Within DFT-PBEsol, LiAl7 (P-6m2) is found to have a calculated density of 2.497 g/cm³, an average distance from each atom to its closest neighbor of 2.836 angstrom, a lattice constant a of 2.839 angstrom, a lattice parameter c of 18.65 angstrom and a mean distance between the aluminum site and the 12 closest atoms of 2.846 angstrom.
Within DFT-PBE, CuCo2P2I2 (F-43m, #216) is found to have a calculated density of 5.489 g/cm³, an average distance from each atom to its closest neighbor of 2.352 angstrom, a lattice constant a of 10.64 angstrom and a mean distance between the cobalt site and the 3 closest atoms of 2.212 angstrom.
Within DFT-PBEsol, CoPd3 (P6_3/mmc, #194) (under 4 GPa pressure) is found to have a calculated density of 11.64 g/cm³, an average distance from each atom to its closest neighbor of 2.634 angstrom and a minimum pair distance r_min around Pd sites of 2.628 angstrom.
VZrC2 (P4/nmm, #129) was studied in DFT-PBEsol, where its calculated density equals 6.338 g/cm³, its average distance from each atom to its closest neighbor equals 2.078 angstrom, its lattice constant a equals 3.153 angstrom, its lattice parameter c equals 8.757 angstrom and its mean distance between the vanadium site and the 6 closest atoms equals 2.173 angstrom.
Within DFT (LDA), GaTaO4 (C2, #5) is found to have a calculated density of 5.675 g/cm³, an average distance from each atom to its closest neighbor of 1.818 angstrom, a lattice constant a of 8.882 angstrom, a cell length b of 5.646 angstrom, a lattice parameter c of 11.30 angstrom and a conventional-cell β of 102.8 deg.
Within DFT-PBE, Ce2YLuO6 (Pm, #6) is found to have a calculated density of 7.302 g/cm³, an average distance from each atom to its closest neighbor of 2.282 angstrom, a lattice constant a of 6.002 angstrom, a cell length b of 3.759 angstrom, a lattice parameter c of 6.452 angstrom and a conventional-cell β of 90.49 deg.
Within DFT-PBEsol, PbSi2C2Sn (P3m1, #156) is found to have a calculated density of 6.801 g/cm³, an average distance from each atom to its closest neighbor of 2.107 angstrom, a lattice constant a of 3.139 angstrom, a lattice parameter c of 11.62 angstrom and a mean distance between the lead site and the 10 closest atoms of 3.315 angstrom.
Zn3O2Te (Imm2, #44) was studied in DFT-PBE, where its calculated density equals 5.943 g/cm³, its average distance from each atom to its closest neighbor equals 2.123 angstrom, its lattice constant a equals 3.631 angstrom, its cell length b equals 10.92 angstrom, its lattice parameter c equals 5.012 angstrom and its mean distance between the tellurium site and the 4 closest atoms equals 2.639 angstrom.